First-principles data

compound, system, method, remark, mean ICOHP of the intact back bonds to Ni before the modification (surface Al bonded to 1 S of the added atoms) [eV], mean ICOHP of the intact back bonds to Ni after the modification (surface Al bonded to 1 S of the added atoms) [eV]
"NiAl(110) slab, initially bare, with S surface coverage of 4.3 atoms per square nanometre", 0.92 nm² supercell, r²SCAN+rVV10, from a provisional projection, -1.42, -1.31